Computed values

formula  symmetry  system  theory  remark  result  observed
6H-Ba3CaRu2O9  -  -  evGW0@r2SCAN  not the ground state; doubtful: a missing or small moment may come from starting with too little spin, or none  calculated largest spacing between adjacent energy levels near the Fermi level 1.941 eV; calculated E_gap (HOMO-LUMO) 1.941 eV  -
ZnIn2Se4  P3m1  -  r2SCAN+D3(BJ)  -  a-axis length 4.036 Å; lattice parameter c 12.93 Å; theoretical density 5.561 g/cm3; mean NN distance 2.554 Å; mean interlayer distance 12.93 Å  ZnIn2Se4 (tetragonal): density 5.443 g/cm³ (calculated from X-ray cell)
FeIr2Rh  I4/mmm  -  DFT-LDA  -  average DOS within approximately ±0.2 eV of the Fermi level 1.106 states/eV per atom; average Fermi velocity 3.592 10⁵ m/s; near-EF spin polarization 4.73 %; highest spin moment of any atom 2.501 μ_B  -
Rh3AuZn4  Pmmm  Ni replacing Zn (NiZn) (next to 4 Au and 4 Rh), 1-in-16 replacement  WC  doubtful: it includes the strain energy of another functional's geometry  substitutional energy 1.27 eV  -
Cs2LuAgCl6  Fm-3m  neutral Ag vacancy (VAg), 40-atom supercell  r2SCAN meta-GGA  -  average outward relaxation of the first-neighbor shell around the defect 0.049 Å; largest atomic shift in the host crystal 0.123 Å  -
ZrTiN  Pmn21  O substituting for N, 1 in 8  MACE-MPA-0 (machine-learned potential)  -  substitutional energy -1.76 eV  -
thortveitite-type Ca2As2O7  -  -  HSE06 hybrid DFT  -  calculated lowest direct bandgap 5.760 eV  -
Mg6ZnGa  Amm2  neutral Mg vacancy (VMg) (site 2 of 4), pure-element reservoirs, 32-atom supercell  MS0  doubtful: it includes the strain energy of another functional's geometry  ΔEf 0.54 eV  -
Mg7Pd2Ag(11-20) slab  P3m1  9.2 Å thick film  optPBE-vdW  -  WF 3.71 eV  -
BaPd5Ga2  Immm  Pt substituting for Pd (9-fold site), 1 in 20  DFT (PBEsol)  -  average DOS within approximately ±0.4 eV of the Fermi level 0.325 states/eV per atom  -
Sr5Au2Sn5  C2/m  neutral Sr antisite on the Sn site (SrSn) (8-fold site), pure-element reservoirs, 36-atom supercell  DFT (PBEsol)  doubtful: a label or description may not fit the structure that was computed  ΔEf 1.21 eV  -
Au2CdSiSe4  Pmn21  -  B1WC  -  calculated energy band gap 1.75 eV  -